Computed values

compound	symmetry	functional	result
Ca$_{2}$PaS$_{4}$	Pbam, #55	r2SCAN	net magnetization 0.00 μ_B/atom
stannite CuZn$_{2}$GaSe$_{4}$	I$\bar{4}$2m, #121	r2SCAN	VB1–VB2 splitting 0.00 eV